First-principles data

| compound | space group | functional | remark | energy of mixing from TaCu3Zn2 and VCu3Zn2 in the P4/mmm structure [meV/atom] |
|---|---|---|---|---|
| Zn₄Cu₆VTa | I4/mmm | HISS | doubtful | -18.95 |